Formula & Space group & Functional & Energy offset between the first and second valence bands [eV] \\
\hline
rhombohedral Bi2Te3 (dibismuth tritelluride) & R-3c, No. 167 & r2SCAN+rVV10 & 0.07 \\
trigonal Be2 H8 Mg1 Sr1 & P-3, No. 147 & r²SCAN & 0.35 \\
cubic Cs1 Sn1 & P-43n, No. 218 & r²SCAN & 0.00 \\
monoclinic Nd1 Rb3 S6 Tb2 & C2/m, No. 12 & r2SCAN+rVV10 & 0.00 \\